First-principles data

MgGa2SiN4 [Pmn2_1]
functional: r2SCAN with independent particles and G0W0's gap, at long wavelengths
Δn(ω→0) in the IPA: 0.014
long-wavelength refractive index (IPA): 2.05

Mg14FeVO16 (magnesium iron vanadium oxide) [Pmmm]
functional: r2SCAN+U
largest atomic magnetic moment: 3.40 Bohr magnetons
magnetization: 0.00 T
energy of the lowest non-ferromagnetic order relative to the ferromagnetic state: -48 meV per magnetic atom

sarcopside Fe3(PO4)2 [P21/c]
functional: r2SCAN+U
density: 3.91 g/cc
energy relative to competing phases: -26 meV/atom
experiment: density 3.94 g/cm³ (sarcopside, calculated from X-ray cell)

GaS (gallium sulfide) [R3m], (11-20) surface
functional: r2SCAN+rVV10
surface formation energy: 1.0 J/m^2

Ba2LaTaO6 (barium lanthanum tantalum oxide) [C2/m]
functional: r2SCAN0
calculated minimum direct band gap: 6.35 eV
density: 7.17 g/cc
energy relative to competing phases: -32 meV/atom

Mg7Pt2Au2 intermetallic [I4/mmm]
functional: r²SCAN
net spin moment: 0.0 μ_B/atom

Cu2SiSe3 [Cc]
functional: DD-RSH-CAM with spin-orbit coupling
calculated smallest vertical gap relative to the band gap E_g, both from DD-RSH-CAM: 0.00 eV

NaZn2AlS4 (sodium zinc aluminum sulfide) [I-42m]
functional: r²SCAN
volume per atom: 21 Å^3/atom

NaBiS2 [R-3m]
functional: r2SCAN+rVV10
ΔE_f: -0.9 eV/atom

HfTi4Bi4 [I4/m]
functional: r²SCAN
min. plasma freq. over all directions: 1.34 eV
highest Drude plasma frequency along any direction: 3.55 eV
plasma frequency along the a axis: 1.34 eV
b-axis plasma frequency: 1.34 eV
ħω_p,c: 3.55 eV
Fermi velocity (RMS average): 3.13 10⁵ m/s

CuVO4 (copper vanadium oxide) [Imma]
functional: r2SCAN's bands fitted to HSE06's (with spin-orbit coupling)
electronic band gap used (HSE06 hybrid functional, spin-orbit effects included): 1.88 eV

Heusler Co2TiSi
functional: r²SCAN
TDDFT absorption depth at 30.4 nm: 10.2 nm
TDDFT absorption depth at 58.4 nm: 11.0 nm
reflectivity at 30.4 nm (TDDFT): 1.8 %
reflectivity at 58.4 nm (TDDFT): 15.8 %

Ho2SnI2 (holmium tin iodide) [P-3m1], (0001) surface
functional: r2SCAN+rVV10
remark: 4f levels left out
ionization potential: 4.2 eV

HgBe3Te4 (mercury beryllium telluride) [P-43m]
functional: Boltzmann equation in r2SCAN
r2SCAN BTE coherent share of κ_lat at 300 K: 1.52 %
ratio of largest to smallest principal lattice thermal conductivity at 300 K from the phonon Boltzmann equation at the r²SCAN level: 1.00
lowest principal lattice thermal conductivity at 300 K from the phonon Boltzmann equation with r2SCAN force constants: 6.60 W/mK
mean relative phonon linewidth at 300 K (BTE, r2SCAN): 1.02 %
κ_l,avg at T = 300 K (r²SCAN): 6.6 W/mK

CuNbO3 (copper niobium oxide) [C2/m]
functional: HSE
ΔE_f: -2.1 eV/atom

InGe2Te3 [Immm]
functional: r²SCAN
E_p,mid/E_p,max of the three principal plasma energies: 0.78
flat-surface absorptance averaged over the solar spectrum: 32 %
visible light transmittance of a film 200 nm thick: 0.00 %
plasmonic quality factor −ε_1/ε_2 at 555 nm: 0.50
spectral reflectance at 555 nm: 71 %
polarised reflectance contrast ΔR at 555 nm: 2 points